Simulation summary

formula, space group, method, result
Ti₅Te₄, "I4/m, tetragonal", r2SCAN, DOS within ~0.4 eV of E_F 0.851 states/eV per atom
MnGa₂, "P4/mmm, tetragonal", PBEsol, DOS within ~0.4 eV of E_F 0.529 states/eV per atom; near-E_F spin polarization 0.51 %; largest single-site spin moment (m_max) 1.433 μ_B